Calculated properties

At the optB88-vdW level, Bi incorporated on the Sn sublattice (site 2 of 3) in Sn₃HfS₅Se₃ (Pm, no. 6) (1 in every 9 substituted) (remark: doubtful) shows a net spin magnetization integrated over the cell of 0.226 μ_B and a largest single-site spin moment (m_max) of 0.019 μ_B.